First-principles data

Formula & Symmetry & Case & Theory & Result \\
\hline
lanthanum ruthenium palladium silicide (LaRuPdSi$_2$) & I$\bar{4}$m2, No. 119 & Ba$_\text{La}$, sublattice concentration 1/9 & vdW-DF3-opt1 & density of states N(E) averaged over approximately E$_F$ ± 0.4 eV 0.566 states/eV per atom \\
Mo2IrNiGe2 & P-4m2 & (001) surface, 12.6 Å film & DFT-r2SCAN & WF 4.12 eV \\